First-principles data

At the DFT-r2SCAN level, Au7PdSr2 (space group P-4m2, no. 115) shows a permittivity at 633 nm (ε1) of -0.89 and a permittivity at 633 nm (ε2) of 15.
At the r2SCAN+rVV10 shifted to the HSE06 gap level, CrCsP2Se2S5 (space group C2, no. 5) shows a refractive index at long wavelengths of 2.32, an electronic permittivity of 5.40, a refractive index at 589 nm of 2.47, a birefringence at long wavelengths of 0.181, a birefringence at 589 nm of 0.246 and a Abbe number of 10.